DFT-r2SCAN run on tetragonal LiGaO₂ (I4̄2d) finished: static k value = 6.6 [observed: LiGaO2 (Pna21): static permittivity 8.5 (for longitudinal-wave transducer element)]
r2SCAN+D3(BJ) run on rhombohedral CaY₂SnO₆ (R3) finished: static k value = 12.4
DFT-PBEsol run on rhombohedral RaSnF₆ (R3̄) finished: static k value = 9.3
DFT-PBEsol run on rhombohedral NaSnCl₃ (R3c) finished: static k value = 16.3
r2SCAN+D3(BJ) run on cubic Rb₂CaCdF₆ (Fm3̄m) finished: static k value = 11.7
DFT-PBEsol run on rhombohedral ordered Sc₀.₅Al₀.₅N (R3̄m), at 4 GPa finished: static k value = 29.8
DFT-r2SCAN run on monoclinic RbNaZnS₂ (C2/c) finished: static k value = 9.4
DFT-PBEsol run on KCuSe (Cmcm), on the lattice of KCuS finished: static k value = 6.6
DFT-r2SCAN run on CaAuF5 (P-1), +0.5% biaxial strain in the (001) plane finished: static k value = 5.9
DFT-r2SCAN run on monoclinic LaCuSnS₃ (P2₁/m), +2% biaxial strain in the (001) plane, other dimensions held (remark: doubtful: it relaxed to a cell whose proportions differ from the given one's by over 8%) finished: static k value = 17.7
DFT-PBEsol run on rhombohedral Sr₂LaNbO₆ (R3̄), on the lattice of Ba2LaNbO6 finished: static k value = 60.9 [observed: unstrained Sr(La0.5Nb0.5)O3 (alloy, P21/c): static permittivity 37 (ceramic, microwave)]
DFT-PBEsol run on tetragonal Mg₂GeSiN₄ (I4̄) finished: static k value = 9.1
r2SCAN+D4 run on orthorhombic MgGa₂O₄ (Cmcm) finished: static k value = 26.4 [observed: MgGa2O4 (spinel, Fd-3m): static permittivity 11.7]
DFT-PBEsol run on two-layer pseudowollastonite (CaSiO₃), -1.2% uniaxial strain along [001] finished: static k value = 10.4 [observed: unstrained CaSiO3 (α, C2/c): static permittivity 6.82 (ceramic, at microwave frequency)]
DFT-PBEsol run on monoclinic BaSr₅Se₂Te₄ (C2/m) finished: static k value = 12.2
DFT-PBEsol run on monoclinic PbCd₃Se₂S₂ (C2) finished: static k value = 11.7